First-principles data

the gas-phase dissociation AlH2(nBu)⁻ → AlH(nBu)⁻ + H by ωB97M-V//ωB97X-D3(BJ) (remark: not checked against measurements) => dissociation energy at 0 K 2.76 eV
gas-phase reaction Li(OiPr) → LiH + Me2CO by transition-state theory on r²SCAN-D4//ωB97M-V (remark: not checked against measurements; the saddle lies below the separated products) => log10 of the high-pressure rate constant in s⁻¹ (200 °C) -3.6, log10 of the high-pressure rate constant in s⁻¹ (300 °C) 0.1, log10 of the high-pressure rate constant in s⁻¹ (400 °C) 2.7
wurtzite BeO (P63mc), oxygen-site hydrogen (HO), charge state +1, free-carrier scattering neglected, defect concentration 1 × 10²⁰ cm⁻³, directionally averaged by r²SCAN + T-matrix and Boltzmann transport (remark: this method missed its lab check on dopants that give free carriers; the defect's scattering is probably a little low) => lattice thermal conductivity at 200 K 292 W/(m K), lattice thermal conductivity at 400 K 147 W/(m K), lattice thermal conductivity at 600 K 101 W/(m K)
Si-doped In2O3 (Ia-3, 9.5×10²⁰ cm⁻³, 3.12% of In sites substituted), periodic supercell, dopant charge state q = 0, site next to 6 O, undoped r2SCAN cell parameters, site point group -3, SOC not included by r2SCAN (remark: the same calculation in HSE06 missed its lab check; another form is close in energy, and other methods may prefer it) => computed change in the band gap (undoped host with as many electrons in jellium) -0.020 eV, rise of the absorption edge (undoped host with as many electrons in jellium) 1.206 eV, optical effective mass (undoped host with as many electrons in jellium) 0.388 m_e, unscreened plasma energy (undoped host with as many electrons in jellium) 1.84 eV
the 180° domain wall on (010) in polar orthorhombic (Pca21) ZrO2, with the tetragonal pattern kept and the polar layers shifted by half a cell, at -3% biaxial strain across the polar axis by LDA on r²SCAN+rVV10 geometries (remark: not checked against measurements; no true barrier, as the top lies below an end in this method) => barrier for the whole wall to move one step (with oxygen staying in its cation tetrahedron) -7.7 mJ/m²
aqueous cleavage of the Zr-O bond of Zr(OH)3-OSi(OH)3 (a cluster model of a silicate of Zr) by water, hydrolytic cleavage in neat water with 3 additional explicit waters by ωB97M-V/SMD//B3LYP-D4 (remark: this method missed its lab check; the metal has fewer neighbors than in many solids, so may react far more easily than its film; the metal may hold too few waters; ωB97M-V's barriers on metals are below measured ones; forms with a further bridge, which can be much lower, were left out) => Gibbs energy barrier at 25 °C (largest rise from the reactants or any minimum reached first) 54.6 kJ/mol, log10 of the Eyring rate per bond in s⁻¹ (25 °C, in pure water) 3.2
NH3-mediated Ge–Si bond hydrolysis in Ge(SiH3)(OH)2–SiH3 (SiGe cluster model) in water, 3 additional explicit H₂O, etchant at 1 mol L⁻¹, associative reaction path by r²SCAN-D4/SMD//B3LYP-D4 (remark: this method missed its lab check; the vibrations don't confirm a saddle) => Gibbs energy of the second transition state relative to the separated reactants (Ge-Si breaks, 25 °C) 100.9 kJ/mol
amorphous In-Ga-Zn-O (In:Ga:Zn = 2:1:3), O atom (bonded to 1 In and 3 Zn at 1.93 to 2.11 Å), quenched sample no. 2, free of defects by r2SCAN (remark: such values missed their lab check; a learned potential made the glass) => quadrupole coupling C_Q of ¹⁷O -2.95 MHz, field-gradient asymmetry η 0.83
otherwise H-covered Si(110), band of the symmetric Si-Cl stretch of Cl bonded to Si (mixed with the Si-Si stretch of SiH bonded to two Cl and Si; one mode per cell) at the reacting site after the step SiHCl3(g) → SiHCl2* + Cl* (at two bonded surface atoms (bare Si and bare Si)), 1.3 nm² cell by r²SCAN+rVV10 (remark: not checked against measurements; this method's intensities are noisy on Si and Ge, and weak ones by twofold or more; the product may have lower forms) => infrared intensity (per cell, field normal to the surface) 35 km/mol
zinc blende AlN with Mg on 8.33% of the cation sites and Si on 8.33% of the cation sites, stress-free, one quasi-random Al40Mg4Si4N48 cell by r²SCAN+rVV10 => volume per cation site 20.89 Å³
gas-phase reaction SnH3Et → SnH2Et + H by PBE0-D3(BJ) => bond dissociation enthalpy at 298 K 305.7 kJ/mol, reaction entropy at 298 K and 1 bar 117 J/(mol K)
4H-SiC (P63mc), silicon-site calcium (CaSi), ground-state structure at each charge state q by HSE06 (remark: not checked against measurements) => change in formation energy at a hydrostatic volume change of -1.5% (charge -1, Fermi level at the valence band top) 307 meV, change in formation energy at a hydrostatic volume change of +1.5% (charge -1, Fermi level at the valence band top) -303 meV, change in formation energy at -2% biaxial strain in the (001) plane (charge -1, Fermi level at the valence band top) 717 meV, change in formation energy at +2% biaxial strain in the (001) plane (charge -1, Fermi level at the valence band top) -924 meV, change in formation energy at -1% strain under uniaxial stress along [100] in the most favourable orientation (charge -1, Fermi level at the valence band top) 85 meV, change in formation energy at +1% strain under uniaxial stress along [100] in the most favourable orientation (charge -1, Fermi level at the valence band top) -207 meV
the gas-phase dissociation TiCl3(NMe2) → TiCl2(NMe2) + Cl by PBE0-D3(BJ)//ωB97X-D3(BJ) (remark: not checked against measurements) => bond dissociation energy at 0 K 4.07 eV
ZrO2 (Pca2₁) doped with Ce at 12.5% of the cation sublattice, (111) film, -2% biaxial strain, one Zr28Ce4O64 SQS by r²SCAN+rVV10 (remark: not checked against measurements) => lattice constant a 5.255 Å, lattice constant b 5.083 Å, lattice constant c 5.122 Å
an O vacancy near the interface of SiO2 on Si0.75Ge0.25(001) strained to Si, 0.9 Å into the Si0.75Ge0.25 from interface 1, total charge 0, reaction: Si-Si + H2 → Si-H + H-Si by RPBE (remark: one path at one site in one model; not checked against measurements) => energy of the transition state relative to the neutral site alone and H2 in the gas 1.95 eV, energy of the final state relative to the neutral site alone and H2 in the gas 0.20 eV
single Fe atom on S-deficient freestanding monolayer 1T-TiS2, with a closest pair of S atoms removed from the top and bottom surfaces, adsorption site, 46-atom periodic sheet by r²SCAN+rVV10 => work function (on the atom's side) 5.17 eV
wurtzite Al0.67Sc0.33N co-doped with Mg on 2.08% of cation sites and O on 2.08% of anion sites, fully relaxed Al31Sc16MgN47O supercell, one special quasi-random structure by PBEsol (remark: not checked against measurements) => lattice constant a 3.275 Å, lattice constant c 4.967 Å
unsupported (01-12) slab of corundum-type α-Ga2O3 (space group R-3c) containing 8 cation layers, indexed with a = 5.0 Å, b = 5.0 Å, c = 13.4 Å, no adsorbates by one-shot HSE06 on r²SCAN+rVV10 orbitals and geometries (remark: not checked against measurements) => surface energy (mean of both faces) 1.4 J/m2, energy relative to the bulk β (C2/m) phase 361.4 meV per cation, energy of the crystal that it was cut from relative to the bulk β (C2/m) phase 72.4 meV per cation
surface decomposition of CH2OH* to CHOH* + H* on the Al termination of θ-CuAl2(001) by rev-vdW-DF2 => C-H distance in the transition state (breaking bond) 1.62 Å, magnitude of the transition state's imaginary frequency (rigid slab) 1128 cm-1, net Bader charge on the adsorbate in the transition state -1.54 e, zero-point correction to the forward barrier -0.17 eV
InGaZnO4 with an amorphous structure, O atom (bonded to 1 In, 1 Ga and 1 Zn; 3.75 Å from the defect) at interstitial H (charge -1; as H on metal; nearest metals Ga at 1.7 Å, Zn at 1.7 Å, Ga at 3.0 Å, In at 3.3 Å and Ga at 3.4 Å) by r2SCAN (remark: such values missed their lab check; a learned potential made the glass; the structure isn't a minimum in HSE06; usually not the lowest form at this charge) => quadrupole coupling C_Q of ¹⁷O 4.78 MHz, field-gradient asymmetry η 0.60
SrHfO3 (perovskite), (111)-oriented film under -2% biaxial strain, space group P21/c by PBEsol (remark: not checked against measurements) => computed band gap 4.2 eV
pair of neutral Si and Cd atoms in vacuum, spin-polarized (unrestricted), lowest state found by scalar-relativistic r²SCAN => expectation value of S² (1.8 Å apart) 2.01, expectation value of S² (2 Å apart) 2.01, expectation value of S² (2.2 Å apart) 2.01, expectation value of S² (2.4 Å apart) 2.02
a-HfO2 slab with 6.7 surface OH per nm², reaction C2H3O2* + H2 → AcOH + H* at a full inhibitor layer of acetic acid (bound by AcOH + OH* → C2H3O2* + H2O; 6.7 per nm²), lateral cell area: 1.19 nm² by rev-vdW-DF2//r²SCAN+rVV10 (remark: r2SCAN+rVV10 missed its lab check on layers' densities and losses; an approximate top, which may be no true saddle; an unconfirmed saddle; one patch of a glass that a learned potential made) => activation barrier (from the adsorbed state) 2.01 eV, transition-state energy (relative to the separated reactants) 1.91 eV
gas-phase dissociative ionization e⁻ + MeSO3H → SO2(OH)⁺ + CH3 + 2 e⁻, parent molecule: methanesulfonic acid by ωB97M-V//ωB97X-D3(BJ) (remark: not checked against measurements) => thermochemical threshold energy at 0 K 12.85 eV